{"compound": "OH-terminated α-cristobalite SiO2(101) bearing 4.9 single Si–OH groups per square nanometer", "system": "O atom (in C2H7HfO2; bonded to C and Hf; accepting an H bond from O; one of 2 alike) of the adsorbed product of the step O-Hf(OMe)3* → O-HfH(OMe)2* + H2C=O (earlier: Hf(OMe)4 monomer binds at O-H and loses OMe as MeOH), coverage 0.61 × 10¹⁴ cm⁻²", "method": "PBEsol ΔSCF on r2SCAN+rVV10 geometries", "remark": "its lab check passed, but had no case like this; the product may have lower forms", "O 1s XPS binding energy referred to the vacuum level of the surface before adsorption and calibrated to a single measured peak [eV]": 537.26, "O 1s CLS relative to the substrate component [eV]": -0.68}
{"compound": "fluorinated monoclinic HfO2(-111) surface (18.3 F/nm²)", "system": "O atom (bonded to Mo, and to Hf of the surface) of intact adsorbed MoO2Cl2, coverage 0.76 × 10¹⁴ cm⁻²", "method": "r2SCAN ΔSCF on r2SCAN+rVV10 geometries", "remark": "its lab check passed, but had no case like this; the surface is metastable, as it has a lower form; a bond of the surface opens", "O 1s XPS binding energy referred to the vacuum level of the surface before adsorption and calibrated to a single measured peak [eV]": 538.19, "O 1s CLS relative to the substrate component [eV]": 0.35, "O 1s BE shift from the substrate line (initial-state part only) [eV]": 0.51, "final-state relaxation term in BE(O 1s) − BE(substrate O 1s) [eV]": -0.16}
{"compound": "amorphous Al2O3 with 7.2 F atoms/nm²", "system": "surface O atom (bonded to 3 Al; 2.3 Å below the surface's top heavy atom)", "method": "HSE06 ΔSCF on r2SCAN+rVV10 geometries", "remark": "its lab check passed, but had no case like this; one small patch, and a learned potential made the glass; the surface is metastable, as it has a lower form", "oxygen 1s ionisation energy referred to the vacuum level and calibrated against one measured line [eV]": 538.76, "O 1s CLS relative to the substrate component [eV]": 1.05}